DFT results

With LAK on r²SCAN geometries, we obtain for an O atom (bonded to 2 In and 1 Ga; to 3 In and 1 Ga without the defect; 1.78 Å from the defect) at interstitial H (charge +1; as a hydroxyl; nearest metals In at 2.7 Å, In at 2.7 Å, In at 2.7 Å, Ga at 3.0 Å and In at 3.3 Å) in amorphous oxide of In and Ga in the atomic ratio 1:1 (remark: such values missed their lab check; a learned potential made the glass) a ¹⁷O quadrupolar coupling constant C_Q of 3.51 MHz. With PBE0-D3(BJ)/SMD//B3LYP-D4 with 12 explicit outer waters, we obtain for the deprotonation of [NbOF(OH)2(H2O)2] to [NbOF(OH)3(H2O)]⁻ and H⁺ in aqueous solution (remark: the same calculation in ωB97M-V/SMD missed its lab check; the method's mean absolute error on like measurements is 2.2 log units) a negative base-10 logarithm of the acid dissociation constant at 25 °C of 6.9. Calculations on a B_Al center in B3 AlP (zero net charge) with HSE06 (partly with r²SCAN force constants) + T-matrix and Boltzmann transport (remark: the same calculation in r2SCAN missed its lab check) yield a 300 K lattice thermal conductivity at a defect density of 1E17 cm-3 of 105 W/(m·K), a κph (T = 300 K, n_def = 1 × 10¹⁸ cm⁻³) of 104 W/(m·K), a κ_lat(300 K) at a defect concentration of 1×10¹⁹ cm⁻³ of 98.0 W/(m·K), a κph (T = 300 K, N_def = 1 × 10²⁰ cm⁻³) of 69.4 W/(m·K) and a lattice thermal conductivity κL (300 K, 1e21 defects/cm³) of 32.7 W/(m·K). With HSE06 on r²SCAN geometries, we obtain for an O atom (bonded to 3 In and 1 Ga; 3.25 Å from the defect) at an O vacancy holding one H (charge -1; as H on metal; the missing O was bonded to 1 In, 2 Ga and 1 Zn; nearest metals Zn at 1.8 Å, Ga at 2.2 Å, Ga at 2.4 Å, In at 2.5 Å and Ga at 2.9 Å) in amorphous-phase InGaZnO4 (remark: such values missed their lab check; a learned potential made the glass; it may ionize in a larger cell; metals trap two of the electrons, and in HSE06 such forms are almost never as stable as charge +1; includes a lasting rearrangement of the glass) a ¹⁷O quadrupolar coupling constant C_Q of 3.78 MHz. Calculations on the dissociation step *CCCHO → *HCO + *C2 on the (111) facet of Mo with RPBE//rev-vdW-DF2 yield an Ea from the adsorbed reactant of 0.34 eV. With r2SCAN, we obtain for an isolated [0001] wire in vacuum, 1.33 nm in diameter, of hexagonal WC [P-6m2, No. 187] (38 atoms per unit cell, composition W19C19) (remark: partly reconstructed from the ideal cut; magnetic here, unlike the bulk, perhaps spuriously; functionals differ widely on its moments) a max. site magnetic moment of 0.31 μ_B, a lowest signed atom-resolved magnetic moment (positive along the largest moment) of -0.04 μ_B and a Σμ_i over all atoms in the 38-atom cell of 1.11 μ_B. Calculations on gaseous Mn(OAc) (name: (acetato)manganese) with ωB97X-D3(BJ) yield a ZPVE of 1.391 eV, a lowest normal-mode frequency (harmonic) of 34 1/cm and a maximum harmonic wavenumber ν̃_max of 3194 1/cm. Calculations on V3B2 [P4/mbm] ((101) top surface, current in that plane and perpendicular to [010], single crystal with fully diffuse surfaces) with r²SCAN + a Boltzmann size-effect model (remark: not checked against measurements; its bulk resistivity comes from a calculation that missed its lab check) yield a 295 K resistivity of a 5 nm-thick film of 27.5 μΩ-cm, a 295 K resistivity of a 10 nm-thick film of 19.3 μΩ-cm and a 295 K resistivity of a 20 nm-thick film of 14.9 μΩ-cm. With HSE06, we obtain for the N dopant at the O site of amorphous In-Zn-O with cation ratio In:Zn = 1:2 (O site originally coordinated by four Zn atoms at 1.88, 1.92, 1.94 and 2.12 Å) (remark: a learned potential made the glass; not checked against measurements, and a related check on crystals missed; the RPA puts such levels lower in energy; one site in one model) a (+/-) defect level below the bottom of the conduction band of 0.40 eV. Calculations on the reaction W((CH3)3CN)2(N(CH3)2)2* → W(CH3C(CH2)(CH3)N)((CH3)3CN)(N(CH3)2)2* + H* on W(110) with RPBE//rev-vdW-DF2 (remark: this method puts whole depositions too far uphill) yield a reaction energy at infinite separation of the adsorbed species of -0.55 eV. Calculations on the reaction ZnCl(OSiH3)(g) + e⁻ → ZnCl⁻(g) + SiH3O(g) with CCSD(T)//ωB97X-D3(BJ) (remark: not checked against measurements) yield a thermochemical onset at 0 K of 2.47 eV. With ωB97M-V//ωB97X-D3(BJ), we obtain for the gas-phase fragmentation of RuBr4⁺ to Br⁺ and neutral RuBr3 (remark: not checked against measurements) an E_diss at 0 K of 4.32 eV. With r²SCAN+rVV10, we obtain for the etch step F2(g) → F (on a further H) + F (on a further N), with the surface's N-H parted, which frees HF (the first reaction of F2 near the Si-N back bond of (*N)3SiF) on Si3N4 (amorphous, surface F: 4.3 nm⁻², surface NH: 4.3 nm⁻²) (at a site with one N that starts bonded to Si at 1.74, Si at 1.77 and Si at 1.79 Å, 1.16 nm² cell) (remark: its edge-sharing tetrahedra may be unusually reactive; one patch of a glass that a learned potential made; one site of one small amorphous model; the surface is metastable, as it has a lower form) a ΔZPE of reaction, from isolated reactants to product of 0.06 eV. With r²SCAN ΔSCF on r²SCAN+rVV10 geometries, we obtain for a surface Ni atom (bonded to 4 Si, and to N of the adsorbate; 0.3 Å above the adsorbate-free surface's top heavy atom) beside intact adsorbed N2 on bare, unpassivated NiSi(010) (space group No. 62, Pnma setting, b shortest) (adsorbed at an areal density of 0.89/nm²) (remark: its lab check passed, but had no case like this; the thin slab distorts; the surface is metastable, as it has a lower form) a ΔBE(Ni 2p3/2) vs. the substrate peak of -0.53 eV, a ΔBE_initial(Ni 2p3/2) vs. substrate peak of -0.47 eV and a relaxation contribution to the Ni 2p3/2 chemical shift with respect to the substrate peak of -0.06 eV. With LAK, we obtain for orthorhombic SnCa [Cmcm, No. 63] (r2SCAN-optimized geometry with lattice parameters c < a < b) a ⟨vF⟩ of 5.29 ×10⁵ m/s. Calculations on the polar dissociation of an isolated GaH(OH) molecule to GaH⁺ and OH⁻ by electron impact with B2GP-PLYP-D3(BJ)//ωB97X-D3(BJ) (remark: not checked against measurements) yield a thermochemical onset at 0 K of 9.59 eV. With rev-vdW-DF2//r²SCAN+rVV10, we obtain for CH2F2 on amorphous HfO2 with 6.7 OH/nm² (associative (non-dissociative) adsorption at 0.84 nm⁻²) (remark: not checked against measurements; one small patch, and a learned potential made the glass) an adsorption energy, defined as E(adsorbate/surface) − E(surface) − E(free adsorbate) of -0.48 eV. With rev-vdW-DF2 on r²SCAN+rVV10 geometries, we obtain for one Ne atom in Si28B6P4O75 glass (a borophosphosilicate with Si, B and P in the atomic proportions 14:3:2) (most stable location in one simulation box, center-to-nearest-atom distance in undisturbed glass: 3.09 Å, shortest contact: Ne···O 3.09 Å) (remark: not checked against measurements; the glass is a bond-switching model) an E(host + dissolved gas) − E(host) − E(free gas) of -0.10 eV. With r2SCAN, we obtain for a vacancy of Si in zinc-blende SiGe [F-43m] (an ordered alloy, net spin 1 μB at charge +1 and 0 μB at charge 0) (remark: the spin is unsure; such energies were too low in their lab check) a vertical emission energy for radiative capture of an electron by the defect in charge state +1 of 0.66 eV and a Franck-Condon photoionization energy for hole release from charge +1 of 0.11 eV. With RPBE-D3//r²SCAN+rVV10, we obtain for EtSH adsorbed on bare anatase TiO2(101) (coverage 0.86 per nm², intact) (remark: not checked against measurements) an adsorption energy, defined as E(adsorbate/surface) − E(surface) − E(free adsorbate) of -0.89 eV. With r2SCAN, we obtain for a free-standing 1.1 nm thick (100) film of CuAl2 [I4/mcm] (11 atomic layers, both faces Al-terminated and cut 1.09 Å above the next Al layer) (remark: this method missed its lab check on elements' work functions) a work function Φ of 4.51 eV. Calculations on a Cu_C center in cubic C [Fd-3m, No. 227] (defect density 1e20 cm-3, -1 charge state, 2 unpaired spins, 300 K, BTE-RTA, electron-phonon scattering not included) with PBEsol (partly with r²SCAN force constants) + T-matrix and Boltzmann transport (remark: the same calculation in r2SCAN missed its lab check on dopants that give free carriers; leaves out scattering by the defect's spin or reorientation; rough, as its spin state depends on the k-points) yield a vibrational frequency below which modes carry 50% of the phonon heat flux of 12 THz and a mean free path below which phonons carry 50% of the heat of 100 nm. With r2SCAN, we obtain for molybdenum impurity at the (10-11)[1-210] symmetric tilt boundary in hexagonal close-packed ruthenium (on the Ru site under the strongest compression, 1 solute/0.66 nm²) (remark: this method missed its lab check) a segregation energy relative to a substitutional site in bulk Ru (negative = favorable segregation) of 0.09 eV. Calculations on rhombohedral Rh7La2 [R-3m, No. 166] (structure optimized with r2SCAN) with PBEsol + Boltzmann transport with a constant relaxation time (remark: the same calculation in r2SCAN missed its lab check on Hall coefficients for a constant mean free path; so anisotropic that a polycrystal's value can lie far from the mean) yield an ordinary Hall coefficient R0 at 295 K in a weak field parallel to a (negative for electron-like carriers) of 0.838 ×10⁻¹⁰ m³/C, an ordinary weak-field Hall coefficient at 295 K with the field along the c axis (negative for electron-like carriers) of 2.00 ×10⁻¹⁰ m³/C and an ordinary ⟨RH⟩ (295 K, B → 0, orientation average) of 1.23 ×10⁻¹⁰ m³/C. With r2SCAN, we obtain for Mg-substituted wurtzite ZnO (33.3% cation-site substitution) ((0001) growth plane, -3% biaxial strain, disorder represented by a single quasi-random Zn32Mg16O48 supercell) (remark: not checked against measurements) a thickness-extensional coupling factor squared, k_t² of 5.2 %. Calculations on an ordered monolayer of the alkyne C10H18 (R-C≡CH → RCC* + ½ H2, R = octyl) on clean Au(111) single-crystal surface with r²SCAN+rVV10 on rev-vdW-DF2 geometries (remark: not checked against measurements; without the herringbone reconstruction; a small difference, which magnifies errors) yield a reaction energy per additional molecule as coverage goes from 3.92 to 4.58 nm⁻² (negative if favourable) of -0.4 eV and a reaction energy per additional molecule as coverage goes from 4.58 to 5.49 nm⁻² (negative if favourable) of -0.4 eV. With PBEsol, we obtain for the band of the O-H stretch of OH bonded to Si (2 modes per cell) at the reacting site before the step O-H* + Si(nPr)Cl3 → O-Si(nPr)Cl2* + HCl on α-cristobalite SiO2(101) with 4.9 single silanols per nm² (1.6 nm² cell) (remark: not checked against measurements; rough, from few k-points) an absolute IR intensity A per cell (E ∥ surface, both directions summed) of 800 km/mol. With rev-vdW-DF2, we obtain for the bond scission of adsorbed CH2NH2 that gives CH2NH* and H* on copper (111) a r(N···H) of the scissile bond in the transition structure of 1.47 angstrom, a magnitude of the TS imaginary frequency with the slab atoms held fixed of 1146 1/cm, a q_ads(TS), net Bader charge of 0.21 e and a change in forward activation energy on including zero-point energy of -0.26 eV. With HISS + transition-state theory with r²SCAN prefactors, we obtain for V_O in a-In-Ga-Zn-O (In:Ga:Zn = 2:3:1) (sample #6, 174 atoms) (remark: a learned potential made the glass; not checked against measurements; the highest saddle's energy is only estimated; a lower path may be missing) a log10 D (cm²/s) at 100 °C, q = +2 of -23.9, a log10 D (cm²/s) at 200 °C, q = +2 of -18.9, a log10 D (cm²/s) at 300 °C, q = +2 of -15.7 and a log10 D (cm²/s) at 400 °C, q = +2 of -13.5. Calculations on a Na_Sn center in tetragonal rutile SnO2 with r2SCAN yield a minimum Na–O interatomic distance in charge state -3 of 2.15 angstrom and a Δr(Na) from the lattice site, q = -3 of 0.00 angstrom. With r2SCAN, we obtain for N on O's site in amorphous In-Ga-Zn oxide (In:Ga:Zn = 1:1:2) (at an O site originally bonded to Zn at 1.96 Å, Zn at 1.97 Å, Zn at 2.12 Å, In at 2.17 Å) (remark: a learned potential made the glass; not checked against measurements, and a related check on crystals missed; the RPA puts such levels lower in energy; one site in one model) a (+/-) defect level below the bottom of the conduction band of 0.93 eV. Calculations on Y on Si's site in diamond cubic Si [Fd-3m] (charge -1, Y relaxed off the site, no free-carrier scattering, 1e20 defects/cm³) with PBEsol (partly with r²SCAN force constants) + T-matrix and Boltzmann transport (remark: the same calculation in r2SCAN missed its lab check on dopants that give free carriers; from a small supercell, whose images affect the defect strongly; rough, as it relaxed to another structure than r2SCAN's; that move may be an artifact of one k-point; rough, as its distortion may be an artifact of one k-point) yield a kL (T = 300 K, boundary scattering length 20 nm) of 9.22 W/(m·K), a kL (T = 300 K, boundary scattering length 100 nm) of 14.1 W/(m·K) and a kL (T = 300 K, boundary scattering length 1000 nm) of 18.5 W/(m·K).